First-principles data

According to r2SCAN on HSE06 geometries, a Ni substitutional on Ti (Ni_Ti) in tetragonal strontium titanium trioxide (charge -1, spin 1/2, about C1 symmetry, nucleus: Ti with 6 O at 1.89 to 2.04 Å, 3.89 Å from the atom with the most spin) (remark: some of the distortion may be the host's own) has a Voronoi atomic spin population ρ of 0.003 electrons.
At the r2SCAN on HSE06 geometries level, the Ti-N pair (Ti_Hf–N_O) in monoclinic hafnium(IV) oxide (charge +2, spin 1/2, on the O site with 3 Hf at a mean 2.08 Å, about C1 symmetry, nucleus: Hf with 7 O at 2.06 to 2.26 Å, 3.1 Å from the atom with the most spin) shows a Voronoi atomic spin population ρ of 0.007 electrons.
At the HSE06 level, the Ti-P pair (Ti_Si–P_Si) in β-trisilicon tetranitride (charge -2, spin 1/2, about C1 symmetry, nucleus: Si with 4 N at 1.68 to 1.75 Å, 3.1 Å from the atom with the most spin, the lower in isotropic coupling's size of 2 such) shows a Voronoi atomic spin population ρ of 0.011 electrons, a PAW-sphere s spin population of the atom of 0.002 electrons, a p-orbital spin population in the atom's PAW sphere of 0.001 electrons and a d-orbital spin population in the atom's PAW sphere of 0.002 electrons.
At the r2SCAN on HSE06 geometries level, the S-Ga pair (S_C–Ga_Si) in 4H-carborundum (4H polytype, charge 0, spin 1/2, on the hexagonal site of C and the hexagonal site of Si, about C1 symmetry, nucleus: Si with 4 C at 1.87 to 1.89 Å, 3.1 Å from the atom with the most spin) (remark: may not be the lowest state of this charge; the cell is far too small for this state; sensitive to the k-mesh) shows a Voronoi atomic spin population ρ of 0.016 electrons.
According to PBEsol on HSE06 geometries, a Mn substitutional on In (Mn_In) in zincblende indium monophosphide (F4̄3m) (charge -1, spin 5/2, about Td symmetry, nucleus: In with 4 P at 2.55 to 2.56 Å, 8.35 Å from the atom with the most spin, mean of 12 alike) has a Voronoi atomic spin population ρ of 0.002 electrons.
At the DD-PBE0 on HSE06 geometries level, the Hf-F pair (Hf_Ge–F_O) in quartz-type germanium(IV) oxide (charge 0, spin 1/2, about C1 symmetry, nucleus: Hf with 3 O at 1.90 to 1.93 Å and 1 F at 1.97 Å, part of the defect, 3.17 Å from the atom with the most spin) (remark: this charge is never the stable one) shows a Voronoi atomic spin population ρ of 0.050 electrons.
At the DD-PBE0 on HSE06 geometries level, the vacancy-Nb pair (Vac_O–Nb_Zr) in monoclinic zirconium(IV) oxide (P2₁/c) (charge +2, spin 1/2, on the O site with 3 Zr at a mean 2.09 Å, about C1 symmetry, nucleus: Zr with 7 O at 2.05 to 2.28 Å, 3.4 Å from the atom with the most spin) shows a Voronoi atomic spin population ρ of 0.006 electrons.
According to PBEsol on HSE06 geometries, the H-Ta pair (Hᵢ–Ta_Hf) in ordered Hf₀.₅Zr₀.₅O₂ (Pc) (polar orthorhombic phase, Hf and Zr in alternate (001) planes, charge -1, spin 1/2, about C1 symmetry, nucleus: Ta with 1 H at 1.82 Å and 7 O at 2.01 to 2.75 Å, part of the defect and with the most spin) has a Voronoi atomic spin population ρ of 0.551 electrons.
According to HSE06, Mn on Ga's site next to Zn on Ga's site in wurtzite GaN (P63mc) (charge 0, spin 3/2, about Cs symmetry, nucleus: Mn with 4 N at 1.81 to 1.94 Å, part of the defect and with the most spin) has a Voronoi atomic spin population ρ of 3.104 electrons, a PAW-sphere s spin population of the atom of 0.021 electrons, a p-orbital spin population in the atom's PAW sphere of 0.022 electrons and a d-orbital spin population in the atom's PAW sphere of 3.006 electrons.
At the HSE06 level, the Zr-Ga pair (Zr_Si–Ga_Si) in alpha-quartz silicon(IV) oxide (P3₂21) (charge 0, spin 1/2, about C1 symmetry, nucleus: Si with 4 O at 1.60 to 1.62 Å, 4.18 Å from the atom with the most spin) (remark: HSE06, which gave the structure, may spread the hole too far) shows a Voronoi atomic spin population ρ of 0.000 electrons.
At the PBEsol on HSE06 geometries level, the vacancy-Zn pair (Vac_As–Zn_Ga) in zincblende gallium monoarsenide (charge +1, spin 1/2, about Cs symmetry, nucleus: Ga with 3 As at 2.40 to 2.41 Å, 4.24 Å from the atom with the most spin, mean of 2 alike) (remark: this charge is never the stable one) shows a Voronoi atomic spin population ρ of 0.104 electrons.
At the PBEsol on HSE06 geometries level, the Se-Ga pair (Se_Si–Ga_Si) in diamond cubic elemental silicon (charge 0, spin 1/2, about C3v symmetry, nucleus: Si with 4 Si at 2.36 Å, 4.49 Å from the atom with the most spin, mean of 3 alike) (remark: probably depends on the cell's size) shows a Voronoi atomic spin population ρ of 0.002 electrons.